formula  space group  theory  remark  alloy formation enthalpy from the P42/mnm parent compounds SnO2 and GeO2 [meV atom⁻¹]
ordered Sn0.25Ge0.75O2  Immm, orthorhombic  PBEsol+D3(BJ)  doubtful: it includes the strain energy of another functional's geometry  37.98
Sn3GeO8  Immm  PBE  -  29.18
ordered Sn0.5Ge0.5O2  I4_1md, tetragonal  PBEsol+D3(BJ)  doubtful: it includes the strain energy of another functional's geometry  43.93